{"compound": "TaRuNi4", "space_group": "F-43m", "system": "neutral Ru-on-Ta antisite, 24-atom cell, from the pure elements", "method": "DFT-r2SCAN", "formation energy E_f [eV]": 1.9}
{"compound": "Sn7Ge9", "space_group": "P1", "system": "neutral Sn vacancy (site 6 of 7), 32-atom cell, Sn-rich", "method": "DFT (LDA)", "remark": "doubtful: it includes the strain energy of another functional's geometry", "formation energy E_f [eV]": 2.3}
{"compound": "Al₆NiRu₃", "space_group": "Amm2", "system": "neutral aluminum vacancy (site 1 of 6), 30-atom supercell, elemental reference states", "method": "MACE-MPA-0 (machine-learned potential)", "formation energy E_f [eV]": 3.1}
{"compound": "Hf₂S₃Se₃V", "space_group": "P1", "system": "neutral hafnium vacancy (next to 3 S and 3 Se), 36-atom supercell, elemental reference states", "method": "SevenNet-l3i5 (machine-learned potential)", "remark": "doubtful: it includes the strain energy of another functional's geometry", "formation energy E_f [eV]": 6.9}
{"compound": "Pt₃V₂", "space_group": "I4/mmm", "system": "neutral platinum-on-vanadium antisite, supercell size: 25 atoms, chemical potential limit: Pt-rich", "method": "MS-B86bl", "remark": "doubtful: it includes the strain energy of another functional's geometry", "formation energy E_f [eV]": -0.5}
{"compound": "Co₄TaZr", "space_group": "F-43m", "system": "neutral zirconium vacancy, 24-atom supercell, elemental reference states", "method": "DFT-PBEsol", "formation energy E_f [eV]": 2.8}
{"compound": "Ge₄Si₇Sn₃", "space_group": "Cm", "system": "neutral tin vacancy (next to 3 Si and 1 Sn), 42-atom supercell, elemental reference states", "method": "DFT (LDA)", "remark": "doubtful: it includes the strain energy of another functional's geometry", "formation energy E_f [eV]": 2.8}
{"compound": "AgCu₂Ni", "space_group": "I4/mmm", "system": "neutral copper-on-silver antisite, 32-atom supercell, elemental reference states", "method": "r2SCAN+rVV10", "formation energy E_f [eV]": -0.4}
{"compound": "As₂Cs₂Ge", "space_group": "Ibam", "system": "neutral germanium-on-arsenic antisite, 30-atom supercell, elemental reference states", "method": "DFT-HSE06", "remark": "doubtful: it includes the strain energy of another functional's geometry", "formation energy E_f [eV]": 1.4}
{"compound": "ordered PbS₀.₇₅Se₀.₂₅", "space_group": "Fmm2", "system": "neutral sulfur-on-lead antisite (next to 5 S and 1 Se), 32-atom supercell, elemental reference states", "method": "N12", "remark": "doubtful: it includes the strain energy of another functional's geometry", "formation energy E_f [eV]": 2.9}
{"compound": "MoTa₃", "space_group": "P-1", "system": "neutral molybdenum vacancy, supercell size: 32 atoms, chemical potential limit: Ta-rich", "method": "r2SCAN+SOC", "remark": "doubtful: it includes the strain energy of another functional's geometry", "formation energy E_f [eV]": 3.5}
{"compound": "Al₄Mo₁₁Nb", "space_group": "Amm2", "system": "neutral niobium-on-molybdenum antisite (site 1 of 6), 32-atom supercell, elemental reference states", "method": "DFT-HSE06", "remark": "doubtful: it includes the strain energy of another functional's geometry", "formation energy E_f [eV]": -0.2}
{"compound": "Al₂B₂P₃Sb", "space_group": "R3m", "system": "neutral phosphorus-on-aluminum antisite (3-fold site), 32-atom supercell, elemental reference states", "method": "SCAN", "remark": "doubtful: it includes the strain energy of another functional's geometry", "formation energy E_f [eV]": 2.8}
{"compound": "AlIrMo₅Ru", "space_group": "Pmm2", "system": "neutral iridium-on-ruthenium antisite, 32-atom supercell, elemental reference states", "method": "DFT-HSE06", "remark": "doubtful: it includes the strain energy of another functional's geometry", "formation energy E_f [eV]": -0.1}
{"compound": "AsPd₂Sc₅", "space_group": "Fmmm", "system": "neutral arsenic vacancy, 32-atom supercell, elemental reference states", "method": "DFT-HSE06", "remark": "doubtful: it includes the strain energy of another functional's geometry", "formation energy E_f [eV]": 4.1}
{"compound": "FH₄Na₅", "space_group": "R-3m", "system": "neutral hydrogen self-interstitial, 30-atom supercell, elemental reference states", "method": "DFT-PBEsol", "formation energy E_f [eV]": 1.8}
{"compound": "Hg₅Te₆Zn", "space_group": "P3m1", "system": "neutral mercury vacancy (site 4 of 5), 48-atom supercell, elemental reference states", "method": "MACE-MPA-0 (machine-learned potential)", "formation energy E_f [eV]": 0.4}
{"compound": "Ir₂PtSc₄", "space_group": "R-3m", "system": "neutral iridium vacancy, 28-atom supercell, elemental reference states", "method": "DFT (LDA)", "remark": "doubtful: it includes the strain energy of another functional's geometry", "formation energy E_f [eV]": 3.0}
{"compound": "Nb₄S₂Se₂Ta", "space_group": "C2/m", "system": "neutral sulfur self-interstitial, 27-atom supercell, elemental reference states", "method": "r2SCAN+SOC", "remark": "doubtful: it includes the strain energy of another functional's geometry", "formation energy E_f [eV]": 3.0}
{"compound": "ordered Sb₂Se₀.₅Te₂.₅", "space_group": "Cm", "system": "neutral tellurium vacancy (site 2 of 5), 30-atom supercell, elemental reference states", "method": "LDA+SOC", "remark": "doubtful: it includes the strain energy of another functional's geometry", "formation energy E_f [eV]": 1.6}
{"compound": "Ba₃SSe₂", "space_group": "P-3m1", "system": "neutral selenium vacancy, 24-atom supercell, elemental reference states", "method": "DFT-r2SCAN", "formation energy E_f [eV]": 5.1}
{"compound": "IrTi₃", "space_group": "Fm-3m", "system": "neutral boron in an interstitial position, supercell size: 32 atoms, chemical potential limit: Ir-rich", "method": "DFT-HSE06", "remark": "doubtful: it includes the strain energy of another functional's geometry", "formation energy E_f [eV]": -0.2}
{"compound": "BaPtAl6", "space_group": "P4/mmm", "system": "neutral Ba vacancy, 32-atom cell, from the pure elements", "method": "PET-OMAD-S (machine-learned potential)", "formation energy E_f [eV]": 2.8}
{"compound": "CaNbO₇Si₂", "space_group": "C2", "system": "neutral hydrogen in an interstitial position, 33-atom supercell, elemental reference states", "method": "DFT-HSE06", "remark": "doubtful: it includes the strain energy of another functional's geometry", "formation energy E_f [eV]": 0.3}
{"compound": "ordered Ga₀.₆₂₅Al₀.₃₇₅P₀.₂₅As₀.₇₅", "space_group": "Pm", "system": "neutral aluminum vacancy (site 1 of 3), 32-atom supercell, elemental reference states", "method": "PET-OMat-S (machine-learned potential)", "formation energy E_f [eV]": 3.6}
{"compound": "ordered Mg₀.₈Zn₀.₂In", "space_group": "P-1", "system": "neutral magnesium self-interstitial, 30-atom supercell, elemental reference states", "method": "DFT-PBEsol", "remark": "doubtful: a label or description may not fit the structure that was computed", "formation energy E_f [eV]": 0.5}
{"compound": "Rh3Cu", "space_group": "P-6m2", "system": "neutral Rh vacancy (next to 12 Rh), 36-atom cell, Cu-rich", "method": "DFT-r2SCAN", "formation energy E_f [eV]": 1.5}
{"compound": "Al₃CuPt₂", "space_group": "P-4m2", "system": "neutral aluminum vacancy (next to 4 Pt), 24-atom supercell, elemental reference states", "method": "PET-OMAD-S (machine-learned potential)", "formation energy E_f [eV]": 2.5}
{"compound": "Mo₅NbTi₂", "space_group": "I4/mmm", "system": "neutral niobium-on-molybdenum antisite (next to 8 Mo), 32-atom supercell, elemental reference states", "method": "DFT-HSE06", "remark": "doubtful: it includes the strain energy of another functional's geometry", "formation energy E_f [eV]": 0.0}
{"compound": "Pb4SnS4Se", "space_group": "Cm", "system": "neutral F interstitial, 30-atom cell, from the pure elements", "method": "DFT (LDA)", "remark": "doubtful: it includes the strain energy of another functional's geometry", "formation energy E_f [eV]": -2.4}
{"compound": "CuGa₃Ti₃", "space_group": "C2/m", "system": "neutral titanium-on-gallium antisite (next to 1 Cu, 3 Ga and 7 Ti), 42-atom supercell, elemental reference states", "method": "DFT-r2SCAN", "formation energy E_f [eV]": 1.5}
{"compound": "AuBaGe", "space_group": "P6₃/mmc", "system": "neutral germanium self-interstitial, 24-atom supercell, elemental reference states", "method": "BEEF-vdW", "remark": "doubtful: it includes the strain energy of another functional's geometry", "formation energy E_f [eV]": 0.4}